Simulation summary

Task: estimate the rev-vdW-DF2 result for isolated boron adatom on an unsupported 2H-WS2 monolayer (remark: the same atoms are lower as another defect; not checked against measurements).
Answer: binding energy of the free neutral atom to the sheet (positive if bound) 2.08 eV

Task: estimate the HSE result for isolated copper adatom on an unsupported 2H-MoSe2 monolayer (remark: not checked against measurements).
Answer: binding energy of the free neutral atom to the sheet (positive if bound) 0.86 eV

Q: What does HSE give for an O atom at an interstitial site inside a suspended 2H-MoS2 monolayer (remark: the same atoms are lower as another defect; not checked against measurements)?
A: The binding energy of the free neutral atom to the sheet (positive if bound) is 1.06 eV.

Q: What does rev-vdW-DF2 give for interstitial H inside the layer in free-standing monolayer 2H-WSe2 (remark: not checked against measurements)?
A: The binding energy of the free neutral atom to the sheet (positive if bound) is 1.06 eV.

Q: What does HSE give for an adatom of Cl on free-standing monolayer antimonene (buckled honeycomb) (remark: not checked against measurements)?
A: The binding energy of the free neutral atom to the sheet (positive if bound) is 1.76 eV.

Task: estimate the HSE result for an adatom of N on the S face on free-standing monolayer MoSSe (Janus 2H) (remark: the same atoms are lower as another defect; not checked against measurements).
Answer: binding energy of the free neutral atom to the sheet (positive if bound) 0.89 eV

Task: estimate the HSE result for an adatom of O on free-standing monolayer GaTe (remark: the same atoms are lower as another defect; not checked against measurements).
Answer: binding energy of the free neutral atom to the sheet (positive if bound) 3.26 eV

Q: What does HSE give for Bi adatom on free-standing monolayer GaS (remark: not checked against measurements)?
A: The binding energy of the free neutral atom to the sheet (positive if bound) is 0.02 eV.